[r2SCAN on r2SCAN+rVV10 geometries] Si0.5Ge0.5(100), with OH on each dimer's Si and H on its Ge, on alternate sides of the row, Al atom (in C2H6Al; bonded to 2 C, and to O of the surface) of reacted AlMe3 (split into C2H7AlO (with OH from the slab, with no bond to the surface) and CH3 (on Si)), coverage 0.82 per nm² (remark: one random arrangement of the alloy; other products may be lower): net Bader charge of the aluminum atom in the ground state = 2.31 e, q_Bader(Al) with the core hole (hole charge included) = 2.40 e, adsorbate Bader electron gain in the core-hole state (overstates charge transfer) = 0.38
[r2SCAN meta-GGA] β-Ga2O3, nearest-neighbor Al_Ga–Zn_Ga pair, charge -1, on the Ga site with 6 O at 1.94 to 2.07 Å, atom: Al with 6 O at 1.84 to 2.03 Å, part of the defect: net Bader charge on Al in the ground state = 2.53 e
[r2SCAN meta-GGA] corundum (Al2O3), nearest-neighbor C_Al–La_Al pair, charge +1, atom: Al with 6 O at 1.79 to 2.25 Å, 3.1 Å from the defect: net Bader charge on Al in the ground state = 2.50 e, Al Bader charge variation ΔQ with respect to the perfect lattice = -0.01 e
[r2SCAN on r2SCAN+rVV10 geometries] clean (10-10) surface of AlN, surface Al atom (bonded to 3 N, and to C of the adsorbate; level with the adsorbate-free surface's top heavy atom) beside intact adsorbed GaEt3, 1.08 nm⁻² coverage (remark: at best metastable, as a reacted form is lower): net Bader charge of the aluminum atom in the ground state = 2.39 e, q_Bader(Al) with the core hole (hole charge included) = 2.57 e
[r2SCAN meta-GGA] monoclinic ZrO2 in P21/c, Al on Zr's site next to Ge on Zr's site, charge -3, atom: Al with 6 O at 1.86 to 2.07 Å, part of the defect: net Bader charge on Al in the ground state = 2.53 e
[r2SCAN on r2SCAN+rVV10 geometries] hydroxylated anatase TiO2(001), with 4.7 terminal OH per nm², Al atom (in C4H10AlO; bonded to O and C, and to 2 O of the surface) of the adsorbed product of the step O-H* + AlMe2(OiPr) → O-AlMe(OiPr)* + CH4, coverage 0.78 per nm² (remark: the real surface's full reconstruction is left out; the product may have lower forms): net Bader charge of the aluminum atom in the ground state = 2.42 e, q_Bader(Al) with the core hole (hole charge included) = 2.77 e, adsorbate Bader electron gain in the core-hole state (overstates charge transfer) = 0.27
[r2SCAN meta-GGA] hexagonal palladium silicide (Pd2Si) in P-62m, vacancy-mediated migration of Al, on the Pd sublattice, in a pair with one Pd vacancy: q_Bader(Al) at the transition state = 1.98 e, transition-state aluminum magnetic moment = 0 Bohr magnetons, transition-state relaxation volume = 2.4 Å^3, d_min(Al-Pd) at the TS = 2.43 Å, d_min(Al-Si) at the TS = 2.65 Å
[r2SCAN on r2SCAN+rVV10 geometries] hydroxylated (0001) surface of wurtzite ZnO with 5.6 bridging OH groups per nm², Al atom (in C2H6Al; bonded to 2 C, and to 2 O of the surface) of reacted AlMe3 (split into C2H6Al (on O) and CH3 (on Zn)), 0.92 nm⁻² coverage (remark: the slab has an unscreened polarization field; other products may be lower): net Bader charge of the aluminum atom in the ground state = 2.38 e, q_Bader(Al) with the core hole (hole charge included) = 2.62 e, adsorbate Bader electron gain in the core-hole state (overstates charge transfer) = 0.29
[r2SCAN on r2SCAN+rVV10 geometries] unpassivated germanium (100) in the p(2×2) tilted-dimer structure, Al atom (bonded to 3 Cl, and to Ge of the surface) of intact adsorbed AlCl3, 0.78 nm⁻² coverage: net Bader charge of the aluminum atom in the ground state = 2.26 e, q_Bader(Al) with the core hole (hole charge included) = 1.88 e, adsorbate Bader electron gain in the core-hole state (overstates charge transfer) = 0.90
[r2SCAN on r2SCAN+rVV10 geometries] adsorbate-free Al(111), surface Al atom (bonded to 7 Al, and to C of the adsorbate; 0.3 Å above the adsorbate-free surface's top heavy atom) beside the adsorbed product of the step CoCp2 → Co(C5H5)* + C5H5*, 0.91 nm⁻² coverage (remark: the product may have lower forms): net Bader charge of the aluminum atom in the ground state = 0.56 e, q_Bader(Al) with the core hole (hole charge included) = -0.73 e
[r2SCAN meta-GGA] cubic nickel silicide (NiSi2) in Fm-3m, vacancy-mediated migration of Al, on the Si sublattice, in a pair with one Si vacancy: q_Bader(Al) at the transition state = 2.14 e, transition-state aluminum magnetic moment = 0 Bohr magnetons, transition-state relaxation volume = -5.8 Å^3, d_min(Al-Ni) at the TS = 2.38 Å, d_min(Al-Si) at the TS = 2.65 Å
[r2SCAN on r2SCAN+rVV10 geometries] Si(100)-(2×1), with one Br on each dimer atom, Al atom (in C2H6Al; bonded to 2 C, and to Br of the surface) of reacted AlMe3 (split into C2H6AlBr (with Br from the slab, with no bond to the surface) and CH3 (on Si)), coverage 0.85 per nm² (remark: other products may be lower): net Bader charge of the aluminum atom in the ground state = 2.24 e, q_Bader(Al) with the core hole (hole charge included) = 2.19 e, adsorbate Bader electron gain in the core-hole state (overstates charge transfer) = 0.43
[r2SCAN meta-GGA] zinc-blende AlAs in F-43m, Te on As's site next to interstitial H, charge 0, atom: Al with 1 H at 1.67 Å, 3 As at 2.43 Å and 1 Te at 3.13 Å, 1.7 Å from the defect: net Bader charge on Al in the ground state = 2.04 e, Al Bader charge variation ΔQ with respect to the perfect lattice = 0.05 e
[r2SCAN meta-GGA] TaN in P-62m, Al migration by the vacancy mechanism, on Ta's site, paired with a vacancy of Ta: Bader charge of Al in the lowest-energy configuration = 2.51 e, magnetic moment of the aluminum atom in the minimum-energy configuration = 0 Bohr magnetons, ground-state relaxation volume = -6.9 Å^3, shortest Al-N distance in the lowest-energy state = 2.11 Å
[r2SCAN meta-GGA] amorphous Al2O3 MIM capacitor with Mo(110) electrodes, Al atom (bonded to 5 O at 1.80 to 1.99 Å; 5.0 Å into the amorphous Al2O3 from the electrode's outer plane) in a stack (remark: one small model of the interface; the stack has a lower, rebuilt form): ground-state net Bader charge on the aluminum atom = 2.58 e, change in the atom's electron count on creating its core hole, for bands within about 1 eV of the Fermi level = 0.05
[r2SCAN meta-GGA] rhombohedral AlLaO3, point defect Sc_Al, charge 0, atom: Al with 6 O at 1.84 to 1.92 Å, 3.8 Å from the defect: net Bader charge on Al in the ground state = 2.52 e, Al Bader charge variation ΔQ with respect to the perfect lattice = 0.00 e
[r2SCAN on r2SCAN+rVV10 geometries] a-HfO2 (6.7 F/nm²), Al atom (bonded to 3 C, and to O of the surface) of intact adsorbed AlMe3, 0.84 nm⁻² coverage (remark: one small patch, and a learned potential made the glass; the surface is metastable, as it has a lower form): net Bader charge of the aluminum atom in the ground state = 2.31 e, q_Bader(Al) with the core hole (hole charge included) = 2.40 e, adsorbate Bader electron gain in the core-hole state (overstates charge transfer) = 0.21
[r2SCAN meta-GGA] hexagonal La2O3 in P-3m1, Al on La's site next to interstitial H, charge +1, atom: Al with 4 O at 1.79 to 1.80 Å, part of the defect: net Bader charge on Al in the ground state = 2.45 e
[r2SCAN on r2SCAN+rVV10 geometries] bare β-Si3N4(10-10), Al atom (in CH3Al; bonded to C, and to 3 N of the surface) of reacted AlMe3 (split into CH3Al (on N) and 2 × CH3 (on Si)), coverage 0.76 per nm² (remark: other products may be lower): net Bader charge of the aluminum atom in the ground state = 2.34 e, q_Bader(Al) with the core hole (hole charge included) = 2.53 e, adsorbate Bader electron gain in the core-hole state (overstates charge transfer) = 0.46
[r2SCAN on r2SCAN+rVV10 geometries] dried amorphous SiO2, with strained, exposed Si and 1.4 free OH per nm², Al atom (in C2H6Al; bonded to 2 C, and to 2 O of the surface) of the adsorbed product of the step O-H* + AlMe3 → O-AlMe2* + CH4, coverage 0.69 per nm² (remark: one small patch, and a learned potential made the glass; the surface is metastable, as it has a lower form; the product may have lower forms): net Bader charge of the aluminum atom in the ground state = 2.35 e, q_Bader(Al) with the core hole (hole charge included) = 2.52 e, adsorbate Bader electron gain in the core-hole state (overstates charge transfer) = 0.24
[r2SCAN meta-GGA] W(110)/a-Al2O3/W(110) stack with 6.2 extra O atoms per nm², Al atom (bonded to 6 O at 1.76 to 2.17 Å; bonded to the added O; 3.6 Å into the amorphous Al2O3 from the electrode's outer plane) at interstitial O (1.4 Å outside the electrode's outer plane) in a stack (remark: one small model of the interface; the stack has a lower, rebuilt form): ground-state net Bader charge on the aluminum atom = 2.60 e, change in the atom's electron count on creating its core hole, for bands within about 1 eV of the Fermi level = 0.03